Crystal; Case; Theory; Remark; Result
fluorine-doped silicate glass (SiOF) with 7 at% F (Si₃₆F₈O₆₈ supercell); reaction Si-F + H2S → Si-SH + HF of one molecule with one Si-F bond, at one 1.58 Å bond picked for a low transition state and for a low product, with the attacked Si bonded to 1 F and 3 O, and the leaving F to 1 Si; transition-state theory on r2SCAN+rVV10; "not checked against measurements; the glass is a bond-switching model; no tunnelling or back reaction"; log10 of the frequency factor in s⁻¹ at 900 °C, zero-point term included 11.1
a-GeS₂; reaction S-S + HCl → S-Cl + H-S of one molecule with one S-S bond, at one 2.06 Å bond picked for a low product, with the attacked S bonded to 1 S and 1 Ge, and the leaving S to 1 S and 1 Ge at an angle of 114° to the bond; transition-state theory on r2SCAN+rVV10; "not checked against measurements; a learned potential made the glass; no tunnelling or back reaction"; "log10 of the frequency factor in s⁻¹ at 25 °C, zero-point term included 11.5; log10(k/s⁻¹) at 400 °C, with the molecule already next to the bond -3.9; lg r at 400 °C (reaction frequency r per bond in s⁻¹, gas uptake equilibrated at 1 bar) -6.9; log10 of the frequency factor in s⁻¹ at 400 °C, zero-point term included 11.6; log10(k/s⁻¹) at 900 °C, with the molecule already next to the bond 2.7; lg r at 900 °C (reaction frequency r per bond in s⁻¹, gas uptake equilibrated at 1 bar) -1.5"
a-Si₄O₅N₂; reaction Si-N + HBr → Si-Br + H-N of one molecule with one Si-N bond, one reaction site chosen for its low-lying saddle point, scissile bond 1.75 Å, target Si with a first shell of 2 O and 2 N, leaving N shared by 3 Si at 115° and 129° to the scissile bond; transition-state theory on r2SCAN+rVV10; "not checked against measurements; a learned potential made the glass; the attacked bond doesn't fully break; no tunnelling or back reaction"; log10 of the frequency factor in s⁻¹ at 900 °C, zero-point term included 12.7